Calculations on the reaction C3H9OSi* + H* → C3H10OSi at a full inhibitor layer of (diethylamino)trimethylsilane (bound by SiMe3(NEt2) + H* → SiC3H9* + C4H11N; 2.8 per nm²) on a-SiO2 with an OH site density of 4.1 sites/nm² (1.45 nm² cell) with transition-state theory on rev-vdW-DF2//r2SCAN+rVV10 (remark: r2SCAN+rVV10 missed its lab check on layers' densities and losses; a lower path may exist; an unconfirmed saddle; one patch of a glass that a learned potential made; the loss may only thin the layer; the slab has a lower form; with estimated vibrations) yield a lg(r_net / s⁻¹) per site, competing pathways excluded, T = 150 °C of -3.8, a lg(r_net / s⁻¹) per site, competing pathways excluded, T = 250 °C of -0.4, a lg(r_net / s⁻¹) per site, competing pathways excluded, T = 350 °C of 1.8 and a lg(r_net / s⁻¹) per site, competing pathways excluded, T = 450 °C of 3.4.